Simulation summary

According to PBEsol on HSE06 geometries, a substitutional zinc impurity paired with a substitutional carbon impurity in diamond cubic Si (charge 0, spin 1, about C3v symmetry, nucleus: Si with 3 Si at 2.35 Å and 1 Zn at 2.55 Å, with the most spin, mean of 3 alike) has a Voronoi spin population of the atom of 0.186 electrons. At the r²SCAN on HSE06 geometries level, a substitutional aluminum impurity at the silicon site in 4H-SiC (P6₃mc, #186) (4H polytype, charge 0, spin 1/2, on the hexagonal site of Si, about C1 symmetry, nucleus: C with 4 Si at 1.88 to 1.90 Å, 3.01 Å from the atom with the most spin) (remark: the cell is far too small for this state; sensitive to the k-mesh) shows a Voronoi spin population of the atom of 0.044 electrons. At the PBEsol on HSE06 geometries level, Al on Si's site next to interstitial O in beta-Si3N4 (P63/m) (charge 0, spin 1/2, about C1 symmetry, nucleus: Si with 4 N at 1.71 to 1.81 Å, 2.67 Å from the atom with the most spin) shows a Voronoi spin population of the atom of 0.010 electrons. At the DD-PBE0 on HSE06 geometries level, a vacancy of Ge next to a vacancy of Si in zinc-blende SiGe (F-43m) (an ordered alloy, charge -2, spin 1, about Cs symmetry, nucleus: Ge with 3 Si at 2.41 to 2.44 Å, 3.41 Å from the atom with the most spin) shows a Voronoi spin population of the atom of 0.221 electrons. According to HSE06, nitrogen in an interstitial position paired with a substitutional fluorine impurity at the oxygen site in monoclinic HfO₂ (charge +1, spin 1/2, on the O site with 3 Hf at a mean 2.08 Å, about C1 symmetry, nucleus: Hf with 6 O at 2.11 to 2.21 Å, 1 N at 2.20 Å and 1 F at 2.26 Å, 2.2 Å from the atom with the most spin) (remark: this charge is never the stable one) has a Voronoi spin population of the atom of -0.005 electrons and an integrated d spin density inside the atomic PAW sphere of -0.007 electrons.